First-principles data

gas-phase ion-pair formation e⁻ + Hacac → CH3C(O)CHC(CH2)OH⁺ (rearranged) + H⁻ + e⁻, parent molecule: acetylacetone (enol) | PBE0-D3(BJ)//ωB97X-D3(BJ) (remark: not checked against measurements) | minimum energy thermochemically required for the reaction at 0 K: 11.60 eV
electron-attachment-induced cleavage of vapor-phase CO(OH)2 into neutral HOCO2 and the atomic hydrogen anion, parent molecule: carbonic acid | PBE0-D3(BJ)//ωB97X-D3(BJ) (remark: not checked against measurements) | minimum energy thermochemically required for the reaction at 0 K: 3.86 eV
gas-phase reaction e + SnCl3(O2CH) → SnCl2(O2CH) + Cl⁺ + 2e | ωB97M-V//ωB97X-D3(BJ) (remark: not checked against measurements) | minimum energy thermochemically required for the reaction at 0 K: 16.49 eV
dissociative (e,2e) ionization of gas-phase SiH2(CF3) to CF3⁺ and neutral SiH2 | r2SCAN-D4//ωB97X-D3(BJ) (remark: not checked against measurements) | minimum energy thermochemically required for the reaction at 0 K: 11.88 eV